DFT results

r2SCAN predicts that an O atom (bonded to 4 Ga; 3.52 Å from the defect) at an O vacancy holding one H (charge -1; as H on metal; the missing O was bonded to 3 Ga; nearest metals Ga at 1.7 Å, Ga at 1.7 Å, Ga at 2.0 Å, Ga at 3.3 Å and Ga at 3.3 Å) in a-Ga2O3 (remark: not checked against measurements; a learned potential made the glass; metals trap two of the electrons; without the cell's charged background, about 0.2 eV higher per unit of positive charge; with the core hole its sign may differ) has an initial-state ΔBE(O 1s) vs. the O mean in the defect-free film of 0.17 eV and a ΔEB(O 1s, initial state) with respect to the same site in the defect-free cell of -0.12 eV.